Calculated properties

* Ti(N(CH3)2)4-then-Si2H6 thermal ALD process for TiSi on Si-terminated TiSi(210) (axes b < c < a), doses: 10 Pa for 2 s then 100 Pa for 10 s, with 5 s purges: a mean-field microkinetic model on optB88-vdW//rev-vdW-DF2 (worse than guessing on published processes) (remark: this model missed its lab check; growth from the precursor alone may be false; the model has no sink for the precursor's carbon, so any that stays limits growth; saturation is unsure, as dense layers rebuild the surface; no growth of TiSi, with solid C favoured; that may be false, as this functional puts deposition too far uphill; the precursor alone deposits more if its residues can form a compound; not yet steady) net Si GPC at 300 °C 0.0096 atoms/nm², net Ti GPC at 300 °C 0.00 atoms/nm²
* thermal ALD of NiSi2 on Si-terminated NiSi2(111) using NiCp(NO) and SiH2Cl2 dosed in that order, doses: 10 Pa for 2 s then 100 Pa for 10 s, with 5 s purges: a mean-field microkinetic model on rev-vdW-DF2 (worse than guessing on published processes) (remark: this model missed its lab check; growth from the precursor alone may be false; the model has no sink for the precursor's carbon, so any that stays limits growth; some by-products' volatility is assumed; saturation is unsure, as dense layers rebuild the surface; no growth of NiSi2, with solid SiO2 favoured; that may be false, as this functional puts deposition too far uphill) net Si GPC at 400 °C 0.010 atoms/nm²
* thermal ALD of ZrSi2 on Si-terminated ZrSi2(021) (axes c < a < b) from Zr(CH3O)(MeCp)2(CH3), then SiH3CH3, doses: 10 Pa for 2 s then 100 Pa for 10 s, with 5 s purges: a mean-field microkinetic model on r2SCAN+rVV10//rev-vdW-DF2 (worse than guessing on published processes) (remark: this model missed its lab check; the model has no sink for the precursor's carbon, so any that stays limits growth; no growth of ZrSi2, with solid SiC favoured; that may be false, as this functional puts deposition too far uphill) net Si GPC at 100 °C 0.00 atoms/nm², net Zr GPC at 100 °C 0.00 atoms/nm², net Si GPC at 200 °C 0.00 atoms/nm², net Zr GPC at 200 °C 0.00 atoms/nm², net Si GPC at 300 °C 0.00 atoms/nm², net Zr GPC at 300 °C 0.00 atoms/nm²